Ge4STe2Se (space group Pm) by DFT (LDA) (remark: doubtful: the cell and its end members may not have kept one structure) → alloy formation enthalpy from the Pm parent compounds Ge4SSe3 and Ge4STe3 30.73 meV atom⁻¹